Task: estimate the transition-state theory on r²SCAN+rVV10 result for the reaction C5H13O3Si* + H* → C5H14O3Si at a full inhibitor layer of trimethoxy(propyl)silane (bound by Si(nPr)(OMe)3 + H* → SiC5H13O2* + CH4O; 1.6 per nm²) on amorphous Ta2O5 with 4.7 OH/nm² (slab cell with a surface area of 1.27 nm²) (remark: this method missed its lab check on layers' densities and losses; a higher saddle may lie on the way; one patch of a glass that a learned potential made; other bonds change too; the slab has a lower form).
Answer: Arrhenius Ea of the forward reaction at 250 °C 1.36 eV, base-10 logarithm of the forward frequency factor in s⁻¹ at 250 °C 12.2, log10 of the forward rate constant in s⁻¹ at 250 °C -0.9 and log kb (base 10, backward reaction, s⁻¹) at 250 °C 4.4

Q: What does DD-RSH-CAM give for interstitial Ti in wurtzite CdS (P63mc) (remark: a lower state may be missing; this method missed its lab check on levels)?
A: The photoluminescence linewidth at room temperature for recombination of a conduction-band electron with the defect in charge state +3 is 0.39 eV.

Q: What does DFT (PBEsol) give for Pt2CuIn (P4/mmm)?
A: The unit cell dimension a is 4.009 angstrom and the unit-cell parameter c is 3.775 angstrom.

Task: estimate the r²SCAN+rVV10//rev-vdW-DF2 result for the bond-breaking step that turns adsorbed CH3C(CH3)NCCHN into adsorbed CH3C(CH2)NCCHN plus hydrogen adatom on Co/Si-terminated CoSi(100) (remark: the same calculation in rev-vdW-DF2 missed its lab check; the slab's lower magnetic state isn't used).
Answer: activation energy (Ea) relative to the adsorbed reactant state 0.58 eV